formula, symmetry, case, functional, remark, result
orthorhombic nickel monosilicide, No. 62, "freestanding (100) thin film (t = 3.07 nm), atomic layers: 48, termination: Si on Ni (both faces), unrelaxed first interlayer spacing: 0.87 Å, temperature: 300 K, current direction: [001]", RPBE on rescaled r2SCAN geometries, not checked against measurements, ballistic conductance per unit width for a Fermi level shift of -0.2 eV 14.7 G₀/nm; ballistic conductance per unit width for a Fermi level shift of -0.1 eV 15.5 G₀/nm; ballistic conductance per unit width for a Fermi level shift of +0.1 eV 16.5 G₀/nm; ballistic conductance per unit width for a Fermi level shift of +0.2 eV 16.9 G₀/nm
reaction Al(EtCp)I* → Al(EtCp)* + I* on Al/Co-terminated CoAl(110), -, -, harmonic transition-state theory on RPBE//rev-vdW-DF2, an earlier saddle may be higher, "lg(k_fwd/s⁻¹) at 200 °C 3.7; lg(k_fwd/s⁻¹) at 300 °C 5.2; lg(k_fwd/s⁻¹) at 400 °C 6.2; log10 kb (s⁻¹ per site, unit coverages) at 300 °C -4.3"